First-principles data

Crystal & Symmetry & System & Theory & Remark & Step formation energy per period [meV] & Step formation energy per length [meV/Å] \\
\hline
Ni & Fm-3m & ledge along [010] on the (100)-oriented surface, no reconstruction, monolayer-high, from the (401) vicinal surface with 6.9 Å wide terraces & r2SCAN+rVV10 on rescaled PBEsol geometries & this method missed its lab check & 381 & 109.9 \\